Computed values

Compound & Space group & Functional & Density of states within about 0.4 eV of the Fermi energy [states/eV per atom] \\
\hline
ZrTiN & Cmmm & WC & 0.566 \\